First-principles data

crystal & space group & expt. & method & remark & E_f [eV atom⁻¹] \\
\hline
hexagonal ZrNbN2 & P-6 & - & GGA-PBEsol & - & -1.47 \\
FeIn2 & Fmmm & - & GGA-PBEsol & doubtful: it includes the strain energy of another functional's geometry & 0.08 \\
hexagonal Zr3C2 & P6_3/mmc & - & optB88-vdW & doubtful: it includes the strain energy of another functional's geometry & -0.83 \\
tetragonal SrPd2BiP & I4mm & - & GGA-PBEsol & - & -0.68 \\
cubic AgCu2Sn & F-43m & - & revTPSS & doubtful: it includes the strain energy of another functional's geometry & 0.07 \\
hexagonal tungsten trioxide & P6/mmm & WO3 (P21/c): formation enthalpy = -200.84 kcal/mol (298 K, yellow form) & GGA-PBEsol & doubtful: it includes the strain energy of another functional's geometry & -2.19 \\
triclinic YSc2InN4 & P1 & - & DFT-LDA & - & -1.87 \\
monoclinic Ti2ZrMoC4 & P2/m & - & GGA-PBE & - & -0.67 \\